Relaxed structures from a DFT study of interstitial B at the C core of the 90° Shockley partial in SiC (F-43m)

They can include metastable forms and reference structures, such as a clean host or a free molecule. Learned potentials proposed many of the starting structures, and made any amorphous part.

The defect in the perfect supercell (BC288Si288, charge +2, net moment 1 μB), relaxed in r2SCAN:
577
Lattice="16.0065 -15.0911 0 16.0065 15.0911 0 0 0 12.3218" pbc="T T T"
C 16.006 -13.207 0.001
Si 17.779 -12.583 0.004
C 12.45 -10.691 0
C 17.779 -10.693 0
Si 14.225 -10.062 -0.001
Si 19.541 -10.068 0.016
C 8.893 -8.175 0
Si 21.354 -7.555 0.008
Si 10.67 -7.547 -0.001
C 10.671 -5.66 0
Si 7.114 -5.034 0.001
Si 23.119 -5.007 0.017
C 7.114 -3.144 0.001
C 12.451 -3.147 0
C 23.121 -3.138 0.001
C 28.458 -3.144 0.002
Si 3.557 -2.521 0.002
Si 8.893 -2.522 0.001
Si 24.903 -2.508 0.004
C 3.556 -0.632 0.002
C 8.894 -0.629 0.003
C 14.23 -0.632 0.001
C 24.9 -0.628 0.001
C 30.235 -0.63 0.001
Si 5.333 -0.013 0.005
Si 10.678 -0.014 0.006
Si 16.009 -0.002 -0.001
Si 21.342 0.002 0
Si 26.68 0.002 0.001
C 5.334 1.88 0.005
C 10.681 1.875 0.011
C 16.009 1.884 0.001
C 21.343 1.886 0
C 26.678 1.886 0.001
Si 7.115 2.482 0.027
Si 12.462 2.505 0.007
Si 17.789 2.514 0.001
Si 23.122 2.516 0.001
Si 28.456 2.515 0.001
C 7.116 4.375 0.039
C 12.462 4.395 0.012
C 17.788 4.4 0.002
C 23.122 4.401 0.001
Si 8.895 5.028 0
Si 14.242 5.027 0.007
Si 19.567 5.03 0.001
Si 24.899 5.03 0
C 8.918 6.922 0.039
C 14.228 6.913 0.004
C 19.564 6.916 0.001
Si 16.012 7.545 0.002
Si 21.343 7.544 0.001
Si 10.702 7.554 0.028
C 10.676 9.433 0.005
C 16.006 9.43 0.002
C 21.342 9.431 0.001
Si 12.46 10.066 0.006
Si 17.787 10.058 0.002
C 17.785 11.945 0.001
Si 14.232 12.576 0.002
Si 16.006 15.088 0.002
Si 15.115 -12.578 1.541
C 15.116 -10.691 1.54
C 20.45 -10.694 1.542
Si 11.559 -10.062 1.54
Si 16.888 -10.063 1.541
C 11.561 -8.175 1.539
C 16.904 -8.177 1.529
C 22.246 -8.186 1.527
Si 8.003 -7.547 1.541
Si 13.337 -7.547 1.537
Si 18.677 -7.544 1.53
C 8.003 -5.66 1.541
C 13.339 -5.661 1.538
C 18.678 -5.663 1.528
C 24.012 -5.657 1.543
Si 9.781 -5.034 1.54
Si 15.115 -5.032 1.536
Si 20.451 -5.035 1.531
Si 25.795 -5.023 1.548
C 20.457 -3.152 1.53
C 4.446 -3.146 1.542
C 9.782 -3.145 1.542
C 15.118 -3.146 1.538
C 25.79 -3.144 1.542
Si 6.225 -2.522 1.543
Si 11.562 -2.522 1.542
Si 16.895 -2.515 1.536
Si 22.23 -2.508 1.541
Si 27.571 -2.512 1.543
C 0.889 -0.631 1.542
C 6.226 -0.632 1.544
C 11.564 -0.634 1.544
C 16.898 -0.631 1.538
C 22.232 -0.628 1.54
C 27.568 -0.63 1.541
Si 2.666 -0.006 1.543
Si 8.006 -0.014 1.548
Si 13.343 -0.006 1.542
Si 18.675 0 1.538
Si 24.011 0.003 1.542
Si 29.346 0 1.542
C 2.667 1.884 1.542
C 13.344 1.882 1.545
C 18.676 1.885 1.54
C 24.011 1.886 1.541
C 29.346 1.885 1.541
Si 4.441 2.505 1.548
Si 9.788 2.507 1.547
Si 15.124 2.512 1.543
Si 20.455 2.516 1.54
Si 25.789 2.516 1.541
C 9.782 4.4 1.538
C 15.122 4.399 1.545
C 20.454 4.401 1.541
C 25.789 4.401 1.54
Si 11.57 5.026 1.548
Si 16.903 5.029 1.543
Si 22.233 5.03 1.541
C 16.896 6.915 1.543
C 22.231 6.916 1.541
Si 13.352 7.546 1.549
Si 18.677 7.544 1.542
C 13.342 9.43 1.544
C 18.674 9.431 1.542
Si 15.123 10.061 1.543
Si 20.454 10.057 1.542
C 15.118 11.946 1.542
Si 16.897 12.573 1.542
C 8.009 1.876 1.554
Si 6.218 5.017 1.57
C 11.571 6.913 1.554
Si 8.013 7.555 1.571
C 16.006 -13.207 3.081
Si 17.781 -12.58 3.082
C 12.449 -10.691 3.08
C 17.782 -10.692 3.079
Si 14.224 -10.062 3.079
Si 19.553 -10.063 3.081
C 8.893 -8.175 3.081
C 14.23 -8.176 3.075
C 19.564 -8.176 3.068
Si 10.67 -7.547 3.08
Si 16.004 -7.546 3.072
Si 21.334 -7.541 3.068
C 10.671 -5.66 3.081
C 16.007 -5.661 3.074
C 21.343 -5.66 3.068
Si 7.114 -5.034 3.082
Si 12.449 -5.034 3.079
Si 17.781 -5.029 3.071
Si 23.118 -5.021 3.081
C 7.114 -3.146 3.083
C 12.451 -3.147 3.081
C 17.786 -3.146 3.074
C 23.121 -3.142 3.079
C 28.457 -3.145 3.082
Si 3.557 -2.52 3.082
Si 8.893 -2.522 3.084
Si 14.229 -2.519 3.079
Si 19.562 -2.514 3.073
Si 24.9 -2.51 3.082
C 3.557 -0.631 3.082
C 8.895 -0.632 3.087
C 14.231 -0.632 3.081
C 19.565 -0.631 3.076
C 24.9 -0.629 3.081
C 30.235 -0.63 3.082
Si 0 -0.003 3.082
Si 5.334 -0.008 3.084
Si 10.674 -0.008 3.083
Si 16.009 -0.003 3.08
Si 21.342 0.003 3.08
Si 26.679 0.001 3.082
C 5.337 1.884 3.084
C 10.674 1.884 3.084
C 16.01 1.884 3.082
C 21.343 1.886 3.081
C 26.678 1.885 3.081
Si 7.114 2.505 3.09
Si 12.456 2.51 3.084
Si 17.789 2.514 3.081
Si 23.122 2.516 3.081
Si 28.456 2.514 3.081
C 7.118 4.396 3.089
C 12.452 4.398 3.085
C 17.788 4.4 3.083
C 23.122 4.401 3.081
Si 8.897 5.026 3.082
Si 14.236 5.028 3.084
Si 19.567 5.03 3.082
Si 24.899 5.03 3.081
C 8.898 6.913 3.089
C 14.232 6.914 3.087
C 19.563 6.916 3.083
Si 10.68 7.548 3.09
Si 16.012 7.545 3.084
Si 21.343 7.544 3.082
C 10.673 9.43 3.084
C 16.008 9.43 3.083
C 21.342 9.431 3.082
Si 12.455 10.063 3.084
Si 17.788 10.059 3.083
C 17.785 11.945 3.082
Si 14.231 12.576 3.082
Si 15.115 -12.578 4.621
C 15.115 -10.692 4.619
C 20.451 -10.69 4.619
Si 11.559 -10.062 4.62
Si 16.887 -10.062 4.617
C 11.561 -8.176 4.619
C 16.892 -8.176 4.612
C 22.228 -8.173 4.601
Si 8.004 -7.547 4.621
Si 13.338 -7.548 4.617
Si 18.661 -7.541 4.605
Si 24.004 -7.54 4.611
C 8.004 -5.66 4.622
C 13.34 -5.662 4.618
C 18.672 -5.658 4.61
C 24.009 -5.659 4.619
Si 9.782 -5.033 4.622
Si 15.115 -5.032 4.616
Si 20.444 -5.021 4.605
Si 25.79 -5.026 4.621
C 4.447 -3.145 4.622
C 9.782 -3.143 4.624
C 15.119 -3.147 4.618
C 20.452 -3.141 4.612
C 25.789 -3.145 4.622
Si 6.225 -2.52 4.622
Si 11.562 -2.521 4.621
Si 16.895 -2.516 4.616
Si 22.229 -2.507 4.617
Si 27.569 -2.514 4.622
C 0.89 -0.63 4.622
C 6.226 -0.629 4.624
C 11.563 -0.632 4.622
C 16.898 -0.631 4.619
C 22.232 -0.627 4.62
C 27.567 -0.631 4.622
Si 2.666 -0.004 4.622
Si 8.004 -0.006 4.625
Si 13.343 -0.006 4.621
Si 18.676 0 4.618
Si 24.011 0.003 4.621
Si 29.346 -0.001 4.622
C 2.668 1.885 4.622
C 8.006 1.885 4.629
C 13.343 1.883 4.622
C 18.677 1.885 4.62
C 24.011 1.886 4.621
C 29.346 1.884 4.621
Si 4.441 2.511 4.62
Si 9.786 2.508 4.622
Si 15.124 2.512 4.622
Si 20.455 2.516 4.621
Si 25.789 2.515 4.621
C 9.785 4.398 4.622
C 15.121 4.399 4.623
C 20.455 4.401 4.622
C 25.789 4.4 4.621
Si 6.217 5.032 4.611
Si 11.568 5.027 4.622
Si 16.902 5.029 4.623
Si 22.233 5.03 4.622
C 11.561 6.914 4.63
C 16.895 6.915 4.625
C 22.232 6.916 4.622
Si 13.344 7.546 4.625
Si 18.677 7.544 4.624
C 13.339 9.43 4.624
C 18.674 9.431 4.623
Si 15.121 10.06 4.623
Si 20.454 10.058 4.622
C 15.118 11.945 4.622
Si 16.897 12.574 4.622
Si 19.546 -10.057 6.146
C 19.552 -8.172 6.143
Si 21.313 -7.527 6.114
C 21.335 -5.651 6.144
Si 23.11 -5.016 6.146
Si 8.891 5.03 6.145
C 16.007 -13.207 6.162
Si 17.781 -12.579 6.16
C 12.449 -10.692 6.161
C 17.78 -10.691 6.157
Si 14.224 -10.063 6.159
C 8.893 -8.175 6.161
C 14.227 -8.177 6.158
Si 10.671 -7.547 6.16
Si 15.999 -7.546 6.153
C 10.672 -5.66 6.161
C 16.006 -5.661 6.156
Si 7.115 -5.033 6.162
Si 12.45 -5.034 6.159
Si 17.779 -5.027 6.151
C 7.114 -3.143 6.163
C 12.451 -3.147 6.16
C 17.786 -3.145 6.156
C 23.119 -3.14 6.158
C 28.456 -3.147 6.163
Si 3.557 -2.518 6.162
Si 8.892 -2.518 6.165
Si 14.229 -2.519 6.159
Si 19.561 -2.51 6.154
Si 24.9 -2.512 6.16
C 3.558 -0.629 6.162
C 8.892 -0.622 6.169
C 14.231 -0.632 6.161
C 19.565 -0.629 6.158
C 24.9 -0.63 6.162
C 30.235 -0.631 6.162
Si 0 -0.003 6.161
Si 5.334 -0.004 6.161
Si 10.677 -0.01 6.161
Si 16.01 -0.003 6.16
Si 21.342 0.003 6.16
Si 26.679 0 6.162
C 5.336 1.888 6.163
C 10.677 1.88 6.16
C 16.01 1.884 6.161
C 21.343 1.886 6.161
C 26.678 1.884 6.162
Si 7.11 2.513 6.159
Si 12.46 2.507 6.162
Si 17.79 2.514 6.161
Si 23.122 2.516 6.161
Si 28.455 2.514 6.161
C 7.115 4.404 6.153
C 12.457 4.397 6.16
C 17.788 4.4 6.162
C 23.122 4.401 6.162
Si 14.239 5.027 6.162
Si 19.567 5.03 6.162
Si 24.9 5.03 6.161
C 8.889 6.913 6.153
C 14.221 6.913 6.169
C 19.564 6.916 6.163
Si 10.671 7.549 6.16
Si 16.008 7.545 6.166
Si 21.344 7.544 6.162
C 10.669 9.429 6.163
C 16.005 9.43 6.164
C 21.343 9.432 6.162
Si 12.452 10.062 6.161
Si 17.787 10.059 6.163
C 17.785 11.946 6.163
Si 14.23 12.575 6.162
Si 23.976 -7.513 7.631
Si 6.182 5.05 7.631
Si 15.114 -12.579 7.701
C 15.116 -10.692 7.7
C 20.442 -10.686 7.694
Si 11.559 -10.062 7.701
Si 16.887 -10.062 7.696
C 11.561 -8.176 7.701
C 16.891 -8.177 7.695
C 22.205 -8.157 7.651
Si 8.004 -7.547 7.702
Si 13.337 -7.548 7.699
Si 18.657 -7.541 7.681
C 8.004 -5.659 7.702
C 13.34 -5.661 7.699
C 18.673 -5.659 7.692
C 24.002 -5.652 7.694
Si 9.782 -5.034 7.701
Si 15.115 -5.032 7.697
Si 20.442 -5.018 7.681
Si 25.787 -5.028 7.696
C 4.448 -3.142 7.703
C 9.783 -3.144 7.703
C 15.119 -3.146 7.699
C 20.452 -3.141 7.695
C 25.787 -3.149 7.703
Si 6.226 -2.518 7.703
Si 11.563 -2.522 7.701
Si 16.895 -2.515 7.697
Si 22.229 -2.507 7.697
Si 27.568 -2.516 7.701
C 0.89 -0.63 7.702
C 6.226 -0.623 7.704
C 11.564 -0.633 7.702
C 16.898 -0.631 7.7
C 22.232 -0.628 7.7
C 27.567 -0.632 7.702
Si 2.667 -0.003 7.701
Si 8.002 -0.001 7.709
Si 13.344 -0.007 7.701
Si 18.676 0 7.7
Si 24.011 0.003 7.701
Si 29.345 -0.002 7.702
C 2.67 1.887 7.703
C 8.003 1.915 7.716
C 13.343 1.882 7.702
C 18.677 1.885 7.701
C 24.011 1.886 7.702
C 29.345 1.883 7.702
Si 4.442 2.514 7.695
Si 9.8 2.487 7.697
Si 15.125 2.511 7.702
Si 20.455 2.516 7.702
Si 25.789 2.515 7.702
C 9.806 4.384 7.676
C 15.122 4.399 7.703
C 20.454 4.401 7.702
C 25.789 4.4 7.702
Si 11.592 5.021 7.697
Si 16.903 5.029 7.703
Si 22.233 5.03 7.702
C 11.533 6.907 7.717
C 16.896 6.915 7.704
C 22.232 6.916 7.702
Si 13.339 7.546 7.71
Si 18.677 7.545 7.703
C 13.333 9.427 7.704
C 18.675 9.432 7.703
Si 15.12 10.059 7.703
Si 20.454 10.059 7.702
C 15.116 11.944 7.703
Si 16.897 12.574 7.702
C 16.006 -13.208 9.242
Si 17.779 -12.581 9.24
C 12.45 -10.691 9.241
C 17.782 -10.692 9.239
Si 14.225 -10.062 9.24
Si 19.545 -10.06 9.227
C 8.893 -8.175 9.242
C 14.229 -8.177 9.24
C 19.555 -8.177 9.227
Si 10.671 -7.548 9.241
Si 16.002 -7.546 9.237
Si 21.295 -7.513 9.172
C 10.672 -5.66 9.241
C 16.007 -5.661 9.237
C 21.341 -5.652 9.227
Si 7.115 -5.033 9.242
Si 12.449 -5.034 9.24
Si 17.78 -5.028 9.234
Si 23.113 -5.014 9.227
C 28.45 -3.154 9.243
C 7.115 -3.143 9.242
C 12.451 -3.147 9.241
C 17.786 -3.146 9.238
C 23.12 -3.142 9.239
Si 3.56 -2.516 9.243
Si 8.894 -2.521 9.243
Si 14.229 -2.519 9.24
Si 19.561 -2.513 9.237
Si 24.901 -2.509 9.24
C 3.563 -0.621 9.243
C 8.894 -0.626 9.245
C 14.231 -0.632 9.242
C 19.565 -0.63 9.24
C 24.9 -0.63 9.242
C 30.233 -0.634 9.242
Si 5.342 -0.001 9.243
Si 10.678 -0.013 9.243
Si 16.01 -0.003 9.241
Si 21.342 0.003 9.241
Si 26.679 0.001 9.242
C 5.348 1.915 9.246
C 10.678 1.879 9.244
C 16.01 1.884 9.242
C 21.343 1.886 9.242
C 26.678 1.885 9.242
Si 12.463 2.505 9.244
Si 17.79 2.514 9.242
Si 23.122 2.516 9.242
Si 28.456 2.514 9.242
C 12.458 4.396 9.244
C 17.788 4.4 9.243
C 23.122 4.401 9.242
C 7.119 4.53 9.248
Si 9.043 4.923 9.242
Si 14.243 5.027 9.244
Si 19.567 5.03 9.243
Si 24.9 5.03 9.242
C 8.772 6.869 9.249
C 14.226 6.913 9.245
C 19.564 6.916 9.243
Si 16.012 7.545 9.244
Si 21.344 7.544 9.242
C 10.647 9.408 9.247
C 16.006 9.431 9.243
C 21.343 9.432 9.242
Si 12.451 10.053 9.244
Si 17.788 10.06 9.243
C 17.787 11.948 9.243
Si 14.228 12.571 9.242
Si 16.005 15.087 9.242
Si 7.126 2.507 9.263
Si 10.682 7.535 9.264
B 7.433 6.062 9.79
C 22.299 -8.223 10.676
Si 15.115 -12.578 10.782
C 15.117 -10.691 10.78
C 20.418 -10.707 10.785
Si 11.559 -10.062 10.781
Si 16.889 -10.062 10.78
C 11.561 -8.176 10.781
C 16.9 -8.177 10.777
Si 8.004 -7.547 10.782
Si 13.337 -7.547 10.78
Si 18.668 -7.542 10.77
C 8.004 -5.66 10.782
C 13.339 -5.661 10.78
C 18.676 -5.662 10.774
C 24.013 -5.622 10.786
Si 9.782 -5.034 10.781
Si 15.115 -5.032 10.778
Si 20.446 -5.027 10.771
Si 25.808 -5.009 10.792
C 4.447 -3.143 10.783
C 9.783 -3.144 10.782
C 15.118 -3.146 10.78
C 20.455 -3.148 10.777
C 25.791 -3.139 10.783
Si 6.226 -2.52 10.783
Si 11.563 -2.522 10.782
Si 16.895 -2.515 10.778
Si 22.23 -2.509 10.78
Si 27.573 -2.51 10.784
C 0.888 -0.632 10.783
C 6.227 -0.625 10.784
C 11.563 -0.633 10.784
C 16.898 -0.631 10.78
C 22.232 -0.629 10.781
C 27.568 -0.629 10.783
Si 2.664 -0.009 10.784
Si 8.006 -0.011 10.785
Si 13.344 -0.007 10.783
Si 18.675 0 10.78
Si 24.011 0.002 10.782
Si 29.347 0 10.783
C 2.663 1.88 10.783
C 8.011 1.899 10.794
C 13.343 1.882 10.785
C 18.676 1.885 10.782
C 24.011 1.886 10.782
C 29.346 1.885 10.782
Si 4.431 2.488 10.791
Si 9.807 2.482 10.797
Si 15.125 2.511 10.784
Si 20.455 2.515 10.782
Si 25.789 2.515 10.782
C 9.819 4.375 10.805
C 15.122 4.399 10.785
C 20.454 4.401 10.783
C 25.789 4.4 10.782
Si 11.599 5.016 10.797
Si 16.903 5.029 10.784
Si 22.233 5.03 10.782
C 11.551 6.904 10.794
C 16.896 6.915 10.784
C 22.232 6.916 10.782
Si 13.349 7.545 10.786
Si 18.677 7.544 10.783
C 13.336 9.427 10.784
C 18.675 9.431 10.783
Si 15.121 10.06 10.783
Si 20.454 10.058 10.783
C 15.116 11.944 10.783
Si 16.897 12.572 10.783
Si 24.085 -7.439 10.909
Si 6.149 4.922 10.908
C 14.23 -8.176 12.319
C 19.589 -8.183 12.297
Si 16.004 -7.546 12.316
C 16.008 -5.661 12.317
C 21.358 -5.681 12.297
Si 12.449 -5.034 12.321
Si 17.781 -5.029 12.315
C 17.786 -3.146 12.317
Si 14.229 -2.519 12.32
Si 19.562 -2.514 12.317
C 19.565 -0.631 12.32
